When ZrNb3Ta2Au4 [Amm2, orthorhombic] is calculated with HSE12, the electronic DOS in a window of about ±0.4 eV centered on the Fermi energy is 0.477 states/eV per atom and the mixing enthalpy with respect to I4/mmm Nb2TaAu2 and I4/mmm Zr2TaAu2 is 0.394 meV/atom. When Si substituting for P in InAlPAs [P-4m2] (1 in 8) is calculated with LDA, the calculated largest energy gap near the Fermi level is 0.757 eV and the calculated ε(lowest unoccupied) − ε(highest occupied) is 0.000 eV. When a (010) slab of ordered Ga0.5Al0.5N [Pna21, orthorhombic] (12.6 Å thick layer) is calculated with PBEsol, the calculated minimum direct band gap is 2.525 eV. We ran HISS on the (110) surface of CoPtNi3 [I4mm] (7.3 Å film) and found that its net magnetic moment μ is 1.0 Bohr magnetons per atom. We ran PBE0 on a neutral Be vacancy in BeCu2Cl4 [I-42m] (35-atom cell) and found that its calculated largest energy gap near the Fermi level is 3.543 eV, its calculated ε(lowest unoccupied) − ε(highest occupied) is 0.906 eV, its cell spin magnetic moment is 2 μB and its maximum site-projected spin moment is 0.193 μB. When HfPt2Se4Te2 [P1, triclinic] is calculated with rev-vdW-DF2, the calculated band gap E_g is 0.0 eV. When the neutral O vacancy (V_O) (next to 2 Cr) in Ba3ZrCr2O9 [P-3m1, trigonal] (30-atom supercell) is calculated with PBEsol, the electronic DOS in a window of about ±0.4 eV centered on the Fermi energy is 0.345 states/eV per atom, the spin polarisation near the Fermi level is 98.45 %, the cell spin magnetic moment is 10 μB and the maximum site-projected spin moment is 1.979 μB. We ran LDA on Pt on the Co site (Pt_Co) in Ta2CoSi2 [C2/m, monoclinic] (on 1 of 6 sublattice sites) (remark: doubtful: it includes the strain energy of another functional's geometry) and found that its energy of substitution is 0.6 eV. When the neutral C interstitial (C_i) in PdPtSn [P31m, trigonal] (pure-element reservoirs, 27-atom supercell) is calculated with r2SCAN, the E_f is 3.5 eV. When Rb substituting for Cs in CsKPdH4 [I-4m2] (1 in 4) is calculated with HSE06, the calculated largest energy gap near the Fermi level is 3.657 eV and the calculated ε(lowest unoccupied) − ε(highest occupied) is 3.657 eV. When As on the Nb site (As_Nb) in A15 Nb3Te (As doping level: 4.17%) is calculated with HSE06, the electronic DOS in a window of about ±0.4 eV centered on the Fermi energy is 0.413 states/eV per atom. When Fe2Co3Ge [P-3m1, trigonal] is calculated with LDA (remark: doubtful), the electronic DOS in a window of about ±0.4 eV centered on the Fermi energy is 1.131 states/eV per atom and the spin polarisation near the Fermi level is -62.45 %.